Calculated properties

| Compound | System | Theory | Remark | Zn 2p3/2 CLS relative to the substrate component [eV] |
|---|---|---|---|---|
| clean a-InGaZnO4 slab | surface Zn atom (bonded to 4 O; 1.8 Å below the adsorbate-free surface's top heavy atom) beside reacted AlMe2Cl (split into CH3AlCl (on O) and CH3 (on O)), coverage 0.86 per nm² | PBEsol ΔSCF on r²SCAN+rVV10 geometries | its lab check passed, but had no case like this; one small patch, and a learned potential made the glass; other products may be lower | 0.22 |